Simulation summary

PET-OMat-S (machine-learned potential) predicts that cubic Ba2WTiO6 (No. 225) (remark: without LO-TO splitting) has a highest optical phonon frequency at Γ of 666 1/cm.